Q: What does r2SCAN+rVV10 give for triclinic CsPuS4Si (space group P-1, No. 2)?
A: The mean Bader basin volume (Cs) is 37.8 Å³, the mean Bader basin volume (Pu) is 20.4 Å³, the mean Bader basin volume (Si) is 5.4 Å³ and the mean Bader basin volume (S) is 31.3 Å³.

Task: estimate the r2SCAN+rVV10 result for rhombohedral CaCl8In3Na3 (space group R-3m, No. 166).
Answer: mean Bader basin volume (Na) 9.1 Å³, mean Bader basin volume (Ca) 12.9 Å³, mean Bader basin volume (In) 30.3 Å³ and mean Bader basin volume (Cl) 33.8 Å³

Q: What does r²SCAN give for hexagonal BiC2SnTi4 (space group P-6m2, No. 187)?
A: The mean Bader basin volume (Ti) is 10.1 Å³, the mean Bader basin volume (Sn) is 26.8 Å³, the mean Bader basin volume (C) is 14.4 Å³ and the mean Bader basin volume (Bi) is 27.7 Å³.

Task: estimate the r2SCAN+U result for cubic Fe2K9O7 (space group P213, No. 198).
Answer: mean Bader basin volume (K) 19.2 Å³, mean Bader basin volume (Fe) 12.6 Å³ and mean Bader basin volume (O) 18.5 Å³

Q: What does r²SCAN give for tetragonal In3Pd4SnSr2 (space group P-4m2, No. 115)?
A: The mean Bader basin volume (Sr) is 20.0 Å³, the mean Bader basin volume (Pd) is 25.3 Å³, the mean Bader basin volume (In) is 22.6 Å³ and the mean Bader basin volume (Sn) is 25.4 Å³.

Task: estimate the r²SCAN result for tetragonal Ni4Pt5Rh (space group P4/mmm, No. 123).
Answer: mean Bader basin volume (Ni) 9.9 Å³, mean Bader basin volume (Rh) 13.6 Å³ and mean Bader basin volume (Pt) 16.3 Å³

Q: What does r²SCAN give for monoclinic AuPdY2 (space group P21/m, No. 11)?
A: The mean Bader basin volume (Y) is 16.2 Å³, the mean Bader basin volume (Pd) is 28.8 Å³ and the mean Bader basin volume (Au) is 31.2 Å³.

Q: What does r²SCAN give for PdGe2 (space group Pnnm)?
A: The mean Bader basin volume (Pd) is 17.8 Å³ and the mean Bader basin volume (Ge) is 17.5 Å³.

Q: What does r²SCAN give for orthorhombic Ag5Al6La3 (space group Pmmn, No. 59)?
A: The mean Bader basin volume (La) is 22.7 Å³, the mean Bader basin volume (Ag) is 25.9 Å³ and the mean Bader basin volume (Al) is 16.6 Å³.

Task: estimate the r2SCAN+rVV10 result for C17H19Co (space group P21).
Answer: mean Bader basin volume (Co) 11.1 Å³, mean Bader basin volume (C) 10.4 Å³ and mean Bader basin volume (H) 6.9 Å³

Task: estimate the r²SCAN result for tetragonal MnNi6Rh (space group P4/mmm, No. 123).
Answer: mean Bader basin volume (Mn) 10.2 Å³, mean Bader basin volume (Ni) 11.1 Å³ and mean Bader basin volume (Rh) 14.4 Å³

Q: What does r²SCAN give for LaPtZn (space group P-62m)?
A: The mean Bader basin volume (La) is 21.3 Å³, the mean Bader basin volume (Pt) is 26.9 Å³ and the mean Bader basin volume (Zn) is 17.0 Å³.

Task: estimate the r²SCAN result for monoclinic GaZn (space group C2/m, No. 12).
Answer: mean Bader basin volume (Zn) 15.2 Å³ and mean Bader basin volume (Ga) 17.5 Å³

Q: What does r²SCAN give for orthorhombic HfSc3 (space group Imm2, No. 44)?
A: The mean Bader basin volume (Sc) is 16.6 Å³ and the mean Bader basin volume (Hf) is 46.0 Å³.

Task: estimate the r2SCAN+U+rVV10 result for tetragonal Cl5NiTl2 (space group P4/mmm, No. 123).
Answer: mean Bader basin volume (Tl) 30.8 Å³, mean Bader basin volume (Ni) 9.0 Å³ and mean Bader basin volume (Cl) 26.7 Å³

Q: What does r²SCAN give for Ca8PdSn2 (space group C2/m)?
A: The mean Bader basin volume (Ca) is 18.9 Å³, the mean Bader basin volume (Pd) is 67.8 Å³ and the mean Bader basin volume (Sn) is 63.0 Å³.

Task: estimate the r²SCAN result for Hf2Fe3Pt (space group P63/mmc).
Answer: mean Bader basin volume (Hf) 14.2 Å³, mean Bader basin volume (Fe) 13.7 Å³ and mean Bader basin volume (Pt) 21.8 Å³

Task: estimate the r²SCAN result for ScTi2W (space group P4/mmm).
Answer: mean Bader basin volume (Sc) 14.9 Å³, mean Bader basin volume (Ti) 16.1 Å³ and mean Bader basin volume (W) 27.1 Å³

Q: What does r2SCAN+rVV10 give for orthorhombic Cl6Rb3Zn (space group Cmc21, No. 36)?
A: The mean Bader basin volume (Rb) is 28.6 Å³, the mean Bader basin volume (Zn) is 11.9 Å³ and the mean Bader basin volume (Cl) is 34.6 Å³.

Task: estimate the r2SCAN+U result for monoclinic B2CrO4 (space group C2/c, No. 15).
Answer: mean Bader basin volume (Cr) 10.1 Å³, mean Bader basin volume (B) 1.2 Å³ and mean Bader basin volume (O) 11.5 Å³

Task: estimate the r²SCAN result for monoclinic AuCa2NZn (space group P21/m, No. 11).
Answer: mean Bader basin volume (Ca) 13.7 Å³, mean Bader basin volume (Au) 35.9 Å³, mean Bader basin volume (Zn) 15.2 Å³ and mean Bader basin volume (N) 17.8 Å³

Task: estimate the r2SCAN+rVV10 result for 1T-Se2V.
Answer: mean Bader basin volume (V) 9.7 Å³ and mean Bader basin volume (Se) 26.0 Å³

Q: What does r²SCAN give for tetragonal Ge3Pt4ScSr2 (space group P-4m2, No. 115)?
A: The mean Bader basin volume (Sr) is 17.8 Å³, the mean Bader basin volume (Sc) is 11.4 Å³, the mean Bader basin volume (Pt) is 25.6 Å³ and the mean Bader basin volume (Ge) is 17.6 Å³.

Q: What does r²SCAN give for tetragonal ordered LaRh2In0.5Ga1.5 (space group P-4m2, No. 115)?
A: The mean Bader basin volume (La) is 21.5 Å³, the mean Bader basin volume (Rh) is 21.8 Å³, the mean Bader basin volume (In) is 19.0 Å³ and the mean Bader basin volume (Ga) is 15.4 Å³.